First-principles data

We ran AM05 on V3CoIr2 (C2/m) (remark: doubtful: it includes the strain energy of another functional's geometry) and found that its energy of mixing from VIr and VCo in the P4/mmm structure is -2.465 meV/atom.